[r2SCAN, without spin-orbit coupling, averaged at 300 K] cubic lutetium stannate in Fd3̄m: direction-averaged hole mass = 1.91 m0
[r2SCAN+rVV10] tetragonal K₂OsO₂F₄ in I4/mmm (remark: with a line 89% as strong at 539 cm⁻¹): frequency of the most intense IR-active mode = 888 1/cm
[r2SCAN+rVV10] rhombohedral Ge₅Te₆ in R3̄m: compression modulus = 40 GPa
[HSE] orthorhombic Sr₅Al₂Sb₆ (strontium aluminum antimonide) in Pbam: calculated minimum direct energy gap = 0.59 eV
[r2SCAN+U] Ca4MgO5 in C2/m, no spin: ΔEf = -3.18 eV per atom
[r²SCAN] rhombohedral Mg₂AlTi₉N₁₂ (magnesium aluminum titanium nitride) in R3m: atomic volume = 9.7 Å³ per atom
[r²SCAN] V13O16 in Cm (remark: the magnetic order is undecided): max. atomic moment = 1.93 μ_B, saturation magnetization = 0.20 T, FM stabilisation energy against the most favourable competing order = -299.9 meV per magnetic atom
[r²SCAN] monoclinic Na₃BSe₃ (101̄) surface in C2/c: γ_surf = 0.24 J/m²
[r²SCAN] monoclinic Cu₃HgZn₂GaSiTe₈ in P2: κL along the highest-κ direction at 300 K (r2SCAN, BTE) = 2.83 W/(m·K), lattice contribution to the thermal conductivity at 300 K (directional average, single isotope per element, r2SCAN + BTE) = 2.59 W/(m·K), proportion of heat-carrying phonon scattering due to four-phonon interactions in an r2SCAN BTE calculation at 300 K = 17.5 %, Λ50 at 300 K (phonon BTE, r2SCAN) = 54.0 nm, aa component of the lattice thermal conductivity tensor at 300 K (BTE with r2SCAN force constants) = 2.81 W/(m·K), κ_lat,b (300 K, BTE, r2SCAN) = 2.07 W/(m·K)
[r2SCAN+rVV10] tetragonal CdAl₂SnSb₄ (cadmium aluminum tin antimonide) in I4̄: elastic shear modulus = 26 GPa, E-modulus = 66 GPa
[r²SCAN] rhombohedral gallium oxide hydroxide in R3m: ε_inf = 3.28, lowest zone-center optical phonon frequency = 295 1/cm, highest phonon frequency at Γ with the non-analytical term correction = 3015 1/cm, mean wavenumber of the polar vibrational modes = 365 1/cm
[HSE] K2(NO3)(N3) in Amm2: calculated band gap Eg = 2.22 eV